Calculated properties

[r²SCAN+D3(BJ)] VW3S4Te4 [P3m1], Se-on-Te substitution (site 2 of 4), 1 in 16: density of states within about 0.4 eV of the Fermi level = 0.147 states/eV per atom, spin polarisation near the Fermi level = -29.25 %, net spin moment of the cell = 3.818 μB, largest spin moment on one atom = 0.988 μB
[optB86b-vdW] CaMgCu [P4/nmm]: density of states within about 0.4 eV of the Fermi level = 0.590 states/eV per atom
[PBEsol+SOC] InGeGaTe3 [P3m1], Zn substituting for Ga, 1 in 4: density of states within about 0.4 eV of the Fermi level = 0.374 states/eV per atom
[GAM] Ru3Ba2O10 [C2/m]: density of states within about 0.4 eV of the Fermi level = 0.642 states/eV per atom
[TM] V2CGe [R3m], neutral missing C atom, 28-atom cell: density of states within about 0.4 eV of the Fermi level = 0.622 states/eV per atom
[optB88-vdW] Al5Ni2Ta [I4/mmm]: density of states within about 0.4 eV of the Fermi level = 0.308 states/eV per atom
[HSE06+D3(BJ)] YSb4Te7 [P-3m1], neutral interstitial Sb, 36-atom cell: density of states within about 0.4 eV of the Fermi level = 0.133 states/eV per atom
[PBEsol] TaTi4Ge3 [C2/c] (remark: doubtful: it relaxed to a cell whose proportions differ from the given one's by over 8%): density of states within about 0.4 eV of the Fermi level = 0.840 states/eV per atom
[r²SCAN+rVV10] IrTi2Si2 [C2/m]: density of states within about 0.4 eV of the Fermi level = 0.584 states/eV per atom
[optB88-vdW] Al4CuAg3La2 [P-4m2]: density of states within about 0.4 eV of the Fermi level = 0.649 states/eV per atom
[PBEsol] Au3PtSc4 [Pmmm], neutral missing Au atom (8-fold site), 32-atom cell: density of states within about 0.4 eV of the Fermi level = 0.805 states/eV per atom
[r2SCAN] Cu3NiCo [Imm2]: density of states within about 0.4 eV of the Fermi level = 0.565 states/eV per atom, spin polarisation near the Fermi level = -46.68 %, largest spin moment on one atom = 1.994 μB, energy of mixing from Co2Cu3 and Ni2Cu3 in the Immm structure = -12.46 meV/atom
[WC] AuPt6Rh [P4/mmm]: density of states within about 0.4 eV of the Fermi level = 1.494 states/eV per atom
[N12] Ga5InSc6 [Immm], neutral Sc-on-Ga antisite defect (site 1 of 3), 24-atom cell: density of states within about 0.4 eV of the Fermi level = 0.802 states/eV per atom
[BEEF-vdW] NiAs-type CuSn: density of states within about 0.4 eV of the Fermi level = 0.375 states/eV per atom
[LDA] Y8As4PSe3 [R-3m], neutral missing Y atom (next to 3 As, 1 P and 2 Se), 32-atom cell: density of states within about 0.4 eV of the Fermi level = 0.199 states/eV per atom
[r2SCAN] Ni6FeMn [P4/mmm], neutral missing Ni atom (next to 4 Fe and 8 Ni), 32-atom cell: density of states within about 0.4 eV of the Fermi level = 0.539 states/eV per atom, spin polarisation near the Fermi level = -42.43 %, net spin moment of the cell = 42.01 μB, largest spin moment on one atom = 3.610 μB
[PBEsol] IrMoSi [Pnma], Ga-on-Si substitution, 1 in 8: density of states within about 0.4 eV of the Fermi level = 0.730 states/eV per atom
[r²SCAN+rVV10] NiPd2VGe2 [P-4m2]: density of states within about 0.4 eV of the Fermi level = 0.638 states/eV per atom, spin polarisation near the Fermi level = -26.43 %, largest spin moment on one atom = 1.886 μB
[r2SCAN] Ni2CuTeO6 [R3], neutral missing Ni atom (site 2 of 2), 40-atom cell (remark: doubtful): density of states within about 0.4 eV of the Fermi level = 0.257 states/eV per atom, spin polarisation near the Fermi level = -92.26 %, net spin moment of the cell = 4 μB, largest spin moment on one atom = 1.660 μB
[r²SCAN+D3(BJ)-ATM+SOC] antiperovskite AlTi3C, Ta-on-Ti substitution, 1 in 24: density of states within about 0.4 eV of the Fermi level = 0.649 states/eV per atom
[r2SCAN] RuLaGe [P4/nmm]: density of states within about 0.4 eV of the Fermi level = 0.673 states/eV per atom
[PBEsol] LiLaPd [P-62m]: density of states within about 0.4 eV of the Fermi level = 0.607 states/eV per atom
[AM05] GaRhMg4 [I4/mcm]: density of states within about 0.4 eV of the Fermi level = 0.376 states/eV per atom